DFT-LDA gives In3GaP4 (P-43m) (remark: doubtful: it includes the strain energy of another functional's geometry) an energy relative to the composition-weighted average of GaP and InP in their F-43m forms of 16.03 meV atom⁻¹.